Sr2Pd4In3Sn (P-4m2) was studied in r²SCAN, where its unscreened plasma energy of free electrons equals 4.62 eV, its least unscreened plasma energy over polarisations equals 3.37 eV, its lowest plasmon equals 10.51 eV, its plasmonic quality −ε1/ε2 at 633 nm equals 1.5, its sunlight absorbed by an opaque piece equals 28 % and its daylight through a 10 nm film equals 44 %.